First-principles data

PbAl2BaO6 [R-3]
functional: PBEsol
calculated smallest direct gap: 2.825 eV

C10H4Sb2S2 [P21/c]
functional: HSE06+D3(BJ)
remark: doubtful
calculated smallest direct gap: 0.909 eV